Computed values

According to DD-r2SCANH, C8H6I4 in P-1 (at 1.5 GPa) has a calculated bandgap energy of 3.80 eV.
In the lab, unstrained CdSnAs2 (chalcopyrite, I-42d) shows a band gap of 0.26 eV (298 K). According to r2SCAN, CdSnAs2 (cadmium tin diarsenide) in Cm (on the lattice of HgSnAs2) has a calculated bandgap energy of 0.00 eV.
At the LDA level, ZnSbAs in P3m1 shows a calculated bandgap energy of 0.00 eV.
According to HSE06+D3(BJ), V2ReS4Se2 in P3m1 has a calculated bandgap energy of 0.00 eV.
According to r2SCAN+rVV10, a sheet of HfZrS2Te2 (+0.5% uniaxial strain in its plane, at right angles to a shortest lattice vector) has a calculated bandgap energy of 0.00 eV.
In experiments on Mo3S4 (Mo6PbS8 type, R-3) at ambient pressure, the band gap is 0 eV (a metal, no gap). According to SOGGA, Chevrel-phase Mo3S4 (at 9 GPa) has a calculated bandgap energy of 0.00 eV.
According to WC, L12 FePt3 in Pm-3m (+1.6% uniaxial strain along [111]) (remark: not the ground state) has a calculated bandgap energy of 0.00 eV.
At the TASK level, CuMoO4 (copper(II) molybdate) in C2/c shows a calculated bandgap energy of 0.50 eV.
At the HISS level, CoPtNi2Si4 in Amm2 (Amm2 order with 50% unlike pairs) shows a calculated bandgap energy of 0.00 eV.
According to HSE06+D3, C18H8Se4 in P21/c (on the lattice of C18H8S4) has a calculated bandgap energy of 2.38 eV.
According to PBEsol, Co2Pd2Pt in I4mm (on the lattice of Co2Pd2Ni) has a calculated bandgap energy of 0.00 eV.
At the HSE06 level, antiperovskite Ti3InN (-2.4% uniaxial strain along [001]) shows a calculated bandgap energy of 0.00 eV.
According to SCAN0, InGa3P2Sb2 in Cc (remark: doubtful) has a calculated bandgap energy of 0.85 eV.
At the LDA level, CrAl in Fd-3m shows a calculated bandgap energy of 0.00 eV.
At the HSE12 level, Ti2ZrMoS8 in P2/m (-0.75% uniaxial strain along [100]) shows a calculated bandgap energy of 0.00 eV.
At the HSE06 level, Li2TlAsS4 in I-42m (+1.5% biaxial strain in the (100) plane, other dimensions held) shows a calculated bandgap energy of 2.46 eV.
At the HSE06 level, CrSiO3 in Pmma (on the lattice of ZnSiO3) shows a calculated bandgap energy of 2.92 eV.
At the PBEsol level, Ca2LaAg2Ga7 in R-3m (on the lattice of Ca2LaAg2Al7) shows a calculated bandgap energy of 0.00 eV.
According to LDA, TaAs2 (tantalum diarsenide) in C2/m (-1.5% uniaxial strain along [010]) has a calculated bandgap energy of 0.00 eV.
At the r2SCAN level, ZnAl2SnN4 in Pm (-1% biaxial strain in the (001) plane) shows a calculated bandgap energy of 1.28 eV.
According to r2SCAN, In3Ga2Sb5 in C2 (remark: doubtful: the gap is so narrow that the bands may be crossed or inverted) has a calculated bandgap energy of 0.12 eV.
At the GW (G0W0 from r2SCAN) level, GaInPAs in I-4m2 shows a calculated bandgap energy of 1.02 eV.
At the BEEF-vdW level, Hf4Ir3Au in Pm shows a calculated bandgap energy of 0.00 eV.
According to r2SCAN, LiCu2AgZrSe4 in P-42m (+3% shear strain between [001] and [100]) has a calculated bandgap energy of 1.76 eV.
According to GLLB-SC, Li2CdSiTe4 in I-42m (-2.25% uniaxial strain along [001]) has a calculated bandgap energy of 2.28 eV.
At the r2SCAN level, Sn3CuO4 in Amm2 shows a calculated bandgap energy of 0.00 eV.
At the vdW-DF-cx level, NbNiSi in Imm2 shows a calculated bandgap energy of 0.00 eV.
At the r2SCAN level, Rb2CaMgBi2 in P-4m2 shows a calculated bandgap energy of 0.99 eV.
At the HSEsol level, SrCaPd2Sn4Si2 in C2 shows a calculated bandgap energy of 0.00 eV.
According to HSE06, LaYO3 (lanthanum yttriate) in Imma (-2% biaxial strain in the (100) plane) has a calculated bandgap energy of 5.46 eV.
At the HSE06 level, SrCuSe2 in Cmcm (+1.2% biaxial strain in the (001) plane) shows a calculated bandgap energy of 0.00 eV.
According to GW (G0W0 from r2SCAN), Cd2Zn2Se3Te in C2 (-1% biaxial strain in the (001) plane) has a calculated bandgap energy of 1.76 eV.